Computed values

PbCu2O2 [C2/c], temperature: 600, bands: hse06, carriers: holes, doping: 19 by perturbation theory (r2SCAN+U) => optical dielectric constant (AMSET input) 7.0